DFT results

Sn atom inserted into amorphous Al2O3, charge 0, mean over cells' lowest sites by PBEsol on r2SCAN geometries (remark: not checked against measurements; a learned potential made the glass) → heat of solution relative to bulk Sn 2.83 eV, incorporation energy relative to an isolated Sn atom -0.74 eV
sinoite (disilicon dinitride oxide), silicon-site phosphorus, charge -2, spin 1/2, about C1 symmetry, nucleus: N with 2 Si at 1.63 Å, 2.68 Å from the atom with the most spin by HSE06 (remark: this charge is never the stable one) → isotropic hyperfine parameter A_iso of ¹⁴N 26.2 MHz, axial part b of the ¹⁴N hyperfine interaction (A∥ = a_iso + 2b) 3.85 MHz, quadrupolar coupling constant CQ for nitrogen-14 1.05 MHz, quadrupole asymmetry parameter 0.45, net spin within the atom's Voronoi cell 0.084 electrons, s contribution to the site's PAW-sphere spin magnetisation 0.009 electrons
gaseous RuCl(CO), name: carbonylchlororuthenium by B2GP-PLYP-D3(BJ)//ωB97X-D3(BJ) (remark: not checked against measurements) → VDE (anion) 2.87 eV
vacant O site in low-density amorphous InGaZnO4 (mass density 4.75 g/cm³), 168-atom sample no. 5, Fermi level at the conduction band minimum, against ½O2 by DD-PBE0 (remark: a learned potential made the glass; not checked against measurements; corrected for the glass's own relaxation) → E_f + Em (lowest formation energy, long-range migration barrier), q = +2 5.82 eV
oxygen vacancy in a stack of a-Ta2O5 between two TiN(001) electrodes, 9.0 Å from the electrode's outer plane at interface 1, in the amorphous Ta2O5, at a site bonded to 3 Ta, 8.6×10¹³ per cm² by r²SCAN (remark: one site in one model; only metastable here; includes a wider rearrangement of the stack; not checked against measurements) → defect formation energy for electrons exchanged with the electrode Fermi level, with respect to O2 molecules 5.43 eV, scavenging energy of this site's O into the electrode onto an inner N site, the displaced N moving towards or into the interface (negative if favorable) 5.92 eV, scavenging energy for moving this site's O into an existing N vacancy in the electrode (negative = favourable) 0.71 eV, energy to move O from this site to the nearer interface (negative if favorable) 2.04 eV
the gas-phase insertion SiF4 + SiCl2 → SiCl2FSiF3 by ωB97M-V//ωB97X-D3(BJ) → enthalpy of reaction at 298 K -101.8 kJ/mol, Gibbs free energy change for the reaction at 100 °C and 1 bar -46.4 kJ/mol, Gibbs free energy change for the reaction at 200 °C and 1 bar -30.8 kJ/mol, Gibbs free energy change for the reaction at 300 °C and 1 bar -15.2 kJ/mol, Gibbs free energy change for the reaction at 400 °C and 1 bar 0.3 kJ/mol
free-standing HfO2 slab (parent phase: polar orthorhombic Pca21, orientation: (011), cation layers: 8), polar axis c, with 2 × (F⁻ added on the positive face and O replaced by F on the negative face) per 37 Å² cell by r2SCAN+rVV10 (remark: not checked against measurements; it may have no barrier to the lower form; only metastable; the k-mesh can miss a band edge) → ionization energy (IE) of the surface toward which the polarization points 6.26 eV, ionization energy (IE) at the face with negative polarization charge 5.90 eV, electron affinity E_vac − EC on the side with positive bound polarization charge 2.01 eV, depth of the conduction band minimum below the vacuum level of the negative polar face 1.65 eV, calculated energy band gap (counting any surface states) 4.25 eV
isolated system of one neutral beryllium atom and one neutral ruthenium atom, lowest electronic state found, classical scattering by the repulsive part of the potential, by centre-of-mass energy by scalar-relativistic PBE0 (remark: not checked against measurements) → σMT(E = 100 eV) 2.13 Å², σMT(E = 300 eV) 1.19 Å², σMT(E = 1000 eV) 0.534 Å², σMT(E = 3000 eV) 0.223 Å²
SiMeCl3 adsorbed on Si(100)-(2×1), with one H on each dimer atom, coverage 0.85 per nm², intact by r2SCAN+rVV10 → adsorbate net charge from Bader analysis -0.01 e, VL shift upon adsorption -0.31 eV
perovskite SrTiO3 with 1 Ba for Sr in 4 formula units, (111) film at -2% biaxial strain, space group Pm, pseudocubic axes a ≤ b ≤ c, single domain at 0 K and fixed strain by r2SCAN+rVV10 with PBEsol's Born charges and ε∞ (remark: this method missed its lab check; functionals disagree on how polar it is; for one orientation of the dopants; seems to include a switch that may be irreversible; the cell is polar, so this may be a frozen ferroelectric's response; r2SCAN+rVV10 missed a lab check of how strain shifts anatase's soft mode; omits the quantum motion that keeps real SrTiO3 non-polar) → change in out-of-plane polarization from 0 to 1 MV/cm, for the softer sign of the field 38.07 μC/cm², energy density ∫E dP on charging to 1 MV/cm in the softer of the two out-of-plane directions 5.69 J/cm³
reaction Ru(acac)2(CO)2* + O* → Ru(CH3C(O)CHC(CH2)O)(acac)(CO)2* + OH* on Ru(0001), acac: acetylacetonate by r2SCAN+rVV10//rev-vdW-DF2 (remark: the same calculation in rev-vdW-DF2 missed its lab check) → transition-state energy relative to the separately adsorbed reactants 1.36 eV
cubic ZnSe (zinc selenide) (space group No. 216), perfect dislocation with an angle of 60° between Burgers vector and line direction, Burgers vector 1/2⟨110⟩, line along ⟨110⟩, glide plane (111), core structure: glide set, with a 5/7 ring and a single period, dipole array with cores 20 Å apart by r²SCAN (remark: not checked against measurements; depends a little on where the elastic correction puts the line) → dislocation core energy per unit length (core radius rc = b), average of the Se and Zn cores 0.475 eV/Å
cubic CoSi2 (cobalt disilicide) (space group No. 225), interstitial silicon, having pushed one Co off its site by LAK + defect scattering theory (remark: not checked against measurements; less reliable, as a host atom has left its site) → dρ_0/dc (c → 0) 15.6 μΩ cm per at.%
atomic N adsorbed on hydroxylated α-Al2O3(0001), with 15.3 bridging OH per nm², coverage 0.73 per nm², reacted: NH (with H from the surface, on O) by HSE06-D3//r2SCAN+rVV10 (remark: not checked against measurements; other products may be lower) → reactive chemisorption energy, gas-phase reference (negative = exothermic) -1.98 eV
cubic SiC (silicon carbide) (space group No. 216), Si-site Al at the (111) ISF, charge -1 by r2SCAN (VASP) (remark: not checked against measurements; uncertain by about 0.01 eV from the potential step across the fault) → dopant segregation energy at the site closest to the fault plane, taken from the side of the polar fault with the lower dopant energy, negative values meaning segregation is favored 0.040 eV, dopant segregation energy at the most favorable site near the fault, taken from the side of the polar fault with the lower dopant energy, negative values meaning segregation is favored -0.029 eV
In2O3 (Ia-3) with F on 2.08% of the O sites (9.5×10²⁰ cm⁻³), periodic array of neutral dopants, at the undoped r2SCAN lattice, no spin-orbit coupling by HSE06 on r2SCAN geometries (remark: not checked against measurements) → EF − EC (rigid-band approximation, undoped host at the same electron concentration) 1.201 eV, g(EF) of the undoped host in the rigid-band model at equal electron concentration 1.5e+21 per eV per cm³